At the PBEsol ΔSCF on r2SCAN+rVV10 geometries level, a C atom (in a molecule with no bond to the surface; bonded to 3 H and C; 2.9 Å above the adsorbate-free surface's top heavy atom) of intact adsorbed (3-aminopropyl)triethoxysilane on amorphous SiO2 bearing 4.1 OH groups per square nanometer (0.69 nm⁻² coverage) (remark: its lab check passed, but had no case like this; one small patch, and a learned potential made the glass; the surface is metastable, as it has a lower form) shows a binding energy Eb of the carbon 1s level with respect to the vacuum level of the surface without adsorbates (calibrated to one measured line) of 291.14 eV.